Calculated properties

Crystal; System; Functional; Remark; Result
Al(Me-amd)(CH3)2 adsorbed on Al/Ru-terminated RuAl(110); Me-amd: N,N'-dimethylacetamidinate; rev-vdW-DF2; some starts fell apart, so it may be short-lived; "longest intra-adsorbate C-N bond length 1.48 angstrom; intramolecular C–C bond length of the adsorbed species 1.50 angstrom; Al–N bond length in the adsorbate 2.06 angstrom"
Al(dmap)Cl adsorbed on Al-terminated Ni2Al3(10-11); dmap: 1-dimethylamino-2-propoxide; rev-vdW-DF2; -; "longest intra-adsorbate C-N bond length 1.49 angstrom; Al–Cl bond length in the adsorbate 2.20 angstrom"
Al(iPr-amd)(CH₃) adsorbed on the aluminum-terminated NiAl(100) slab; iPr-amd: N,N'-diisopropylacetamidinate; rev-vdW-DF2; -; longest intra-adsorbate C-N bond length 1.57 angstrom